According to DFT-r2SCAN, Ti3NbIrCu5 (Amm2) (at p = 8 GPa) has a calculated band gap of 0.0 eV.